Simulation summary

MgSe$_3$Zn$_2$ (Imm2, no. 44), uniaxially strained by +4.5% along [001], zero transverse strain by WC -> hole mass (harmonic mean over directions) 0.294 m_e, energy relative to the unstrained cell 10.72 meV/atom, uniaxial stress, positive in tension 3.150 GPa
rock-salt RbBr (Fm-3m) by DFT-LDA -> hole mass (harmonic mean over directions) 1.121 m_e
LaLuO$_6$Y$_2$ (Pm, no. 6), -1% axial strain in the [010] direction by LAK (remark: doubtful) -> hole mass (harmonic mean over directions) 1.237 m_e
MgP$_2$S$_6$Sn, two-dimensional structure, isotropic in-plane strain of +0.8% by GGA-PBEsol -> hole mass (harmonic mean over directions) 0.777 m_e, energy relative to the unstrained cell 0.797 meV/atom, mean in-plane stress, positive in tension 0.516 N/m
HfO$_6$SnZn$_2$ (R3, no. 146), strained +1.5% in shear between [0001] and [11$\bar{2}$0] by AM05 (remark: doubtful) -> hole mass (harmonic mean over directions) 4.849 m_e
Ca2HfSnO6 (Pmm2) by RPBE (remark: doubtful) -> hole mass (harmonic mean over directions) 1.671 m_e
AlCd2InO5 (P63/mmc) by GGA-PBEsol (remark: doubtful: the gap is so narrow that the bands may be inverted) -> hole mass (harmonic mean over directions) 2.032 m_e
O$_9$Pb$_3$Ti$_2$Zr (Pm, no. 6), +2.25% equibiaxial strain in (001) by revPBE -> hole mass (harmonic mean over directions) 0.592 m_e
ordered Sn$_{0.2}$Si$_{0.8}$C (I$\bar{4}$m2, no. 119), strained +5.4% in shear between [100] and [001] by PBE+D3(BJ) (remark: doubtful) -> hole mass (harmonic mean over directions) 0.704 m_e
Ga2GeSiO7 (Cm) by GGA-PBEsol (remark: doubtful) -> hole mass (harmonic mean over directions) 2.485 m_e
Hf$_2$O$_9$Pb$_3$Sn (Pm, no. 6) by r2SCAN meta-GGA -> hole mass (harmonic mean over directions) 0.770 m_e
N$_4$Si$_2$Zr (R3m, no. 160) by GGA-PBE (remark: doubtful) -> hole mass (harmonic mean over directions) 0.950 m_e
4H-CSi, +1% equibiaxial strain in (11$\bar{2}$0) by DFT-LDA -> hole mass (harmonic mean over directions) 0.700 m_e, energy relative to the unstrained cell 3.510 meV/atom, mean in-plane stress, positive in tension 5.395 GPa [measured: unstrained CSi (4H, P63mc): hole mass = 1 m_e (density-of-states)]
zincblende AlAs, +2.4% axial strain in the [001] direction by SCAN -> hole mass (harmonic mean over directions) 0.262 m_e, energy relative to the unstrained cell 3.416 meV/atom, uniaxial stress, positive in tension 2.035 GPa
AsBGaSb (R3m, no. 160) by GGA-PBE -> hole mass (harmonic mean over directions) 0.130 m_e, shear modulus (Hill average) 55.20 GPa, Young's modulus (Hill average) 132.7 GPa, elastic constant C11 155.3 GPa, elastic constant C12 35.31 GPa
BaSrZr2O6 (Amm2), -1.2% uniaxial strain along [001] by AM05 -> hole mass (harmonic mean over directions) 1.245 m_e
Ga$_3$O$_6$Sc (R3, no. 146) by PW91 -> hole mass (harmonic mean over directions) 1.989 m_e
B$_2$InN$_3$ (Cmc2$_1$, no. 36) by GGA-PBE (remark: doubtful) -> hole mass (harmonic mean over directions) 1.319 m_e
ScAlTe3 (P3m1) by PBE+D3(BJ) (remark: doubtful: the gap is so narrow that the bands may be inverted) -> hole mass (harmonic mean over directions) 0.493 m_e
PbMgS2 (P3m1) by GGA-PBEsol -> hole mass (harmonic mean over directions) 0.305 m_e
Ga$_3$N$_7$Sc$_3$Y (R3m, no. 160), at the lattice parameters of YSc$_3$In$_3$N$_7$ by BLYP -> hole mass (harmonic mean over directions) 0.633 m_e
S$_2$Sc$_2$Se (I$\bar{4}$m2, no. 119) by DFT-LDA (remark: doubtful: the gap is so narrow that the bands may be inverted) -> hole mass (harmonic mean over directions) 1.119 m_e
ordered AlP$_{0.75}$As$_{0.25}$ (R3m, no. 160) by BLYP -> hole mass (harmonic mean over directions) 0.339 m_e, shear modulus (Hill average) 46.96 GPa, Young's modulus (Hill average) 115.1 GPa, elastic constant C11 140.2 GPa, elastic constant C12 39.22 GPa
cinnabar HgTe by GGA-PBEsol -> hole mass (harmonic mean over directions) 0.619 m_e, shear modulus (Hill average) 14.94 GPa, Young's modulus (Hill average) 38.72 GPa, elastic constant C11 48.07 GPa, elastic constant C12 16.47 GPa, elastic constant C13 25.81 GPa [measured: HgTe (F-43m): hole mass = 0.5 m_e, shear modulus = 14.6 GPa (290 K, Hill average from single-crystal stiffnesses), Young's modulus = 39.4 GPa (290 K, Hill average from single-crystal stiffnesses)]